DFT (PBEsol) predicts that a neutral Ba vacancy defect (site 1 of 2) in Ba3TaSn2O9 in P2/m, #10 (30-site supercell, all Δμ = 0 relative to the elemental phases) has a ΔE_f of 3.61 eV.
r2SCAN+rVV10 gives neutral C in an interstitial position in Ta6Mo5Co in Immm, #71 (24-site supercell, all Δμ = 0 relative to the elemental phases) a ΔE_f of -0.01 eV.
DFT (r2SCAN) gives a neutral Co-on-Se antisite in Ti6CoSe2 in P31m (27-atom cell, from the pure elements) a ΔE_f of 3.04 eV.
hybrid DFT (HSE06) gives a neutral Pb vacancy defect in Zr5Pb3P in P63/mcm, #193 (36-site supercell, all Δμ = 0 relative to the elemental phases) (remark: doubtful: it includes the strain energy of another functional's geometry) a ΔE_f of 3.47 eV.
PET-OMat-S (machine-learned potential) predicts that a neutral Fe vacancy defect (site 2 of 4) in Fe13Ir3 in P4/mmm, #123 (32-atom supercell, Ir-rich conditions) has a ΔE_f of 1.95 eV.
DFT (r2SCAN) gives a neutral Sc-on-Ag antisite (next to 5 Ag, 3 Sc and 2 Y) in YScAg4 in Cmmm (36-atom cell, from the pure elements) a ΔE_f of 1.19 eV.
SevenNet-l3i5+D3(BJ) (machine-learned potential) predicts that a neutral Cu interstitial in Ga8Te3Se5 in Cm (32-atom cell, from the pure elements) has a ΔE_f of 0.86 eV.
N12 gives a neutral Al-on-Ag antisite (next to 9 Ag and 3 Al) in Ag3Al in C2/c, #15 (32-atom supercell, Ag-rich conditions) (remark: doubtful: it includes the strain energy of another functional's geometry) a ΔE_f of 0.13 eV.